Zn(C2H5)(acac) adsorbed on the Ni(111) surface, acac: acetylacetonate | rev-vdW-DF2 (remark: some starts fell apart, so it may be short-lived) | intramolecular Zn–O bond length of the adsorbed species: 2.20 Å